First-principles data

formula & system & theory & remark & result \\
\hline
N2O* → NO* + N* on Ru(0001) with 2.9 trimethylenemethane units per nm² preadsorbed & 1.02 nm² cell, tmm: trimethylenemethane & harmonic transition-state theory on rev-vdW-DF2 & this method missed its lab check on clean surfaces' barriers & log10 of the forward rate constant in s⁻¹ at 200 °C 10.9; log10 of the forward rate constant in s⁻¹ at 300 °C 11.3; log10 of the forward rate constant in s⁻¹ at 400 °C 11.5; log10 of the reverse rate constant in s⁻¹ at 300 °C, per site at unit coverages -6.5; base-10 logarithm of the reaction probability per incident gas molecule at 300 °C, if not blocked by the layer 0.0 \\
reaction Rh(cod)(Cp)* → Rh(Cp)* + cod* on Rh(211) precovered with 7.9 O per nm² & 1.78 nm² cell, cod: 1,5-cyclooctadiene & harmonic transition-state theory on optB88-vdW//rev-vdW-DF2 & the same calculation in rev-vdW-DF2 missed its lab check on clean surfaces' barriers; the surface itself rearranges; the layer rearranges into a higher form than its reference, and a lower one may exist; an adsorbate's ring lies on the surface, and has nearly left its metal; DFT didn't follow the whole path; may be too fast, as any rise to the separated fragments isn't counted & log10 of the forward rate constant in s⁻¹ at 200 °C 7.7; log10 of the forward rate constant in s⁻¹ at 300 °C 9.2; log10 of the forward rate constant in s⁻¹ at 400 °C 10.2 \\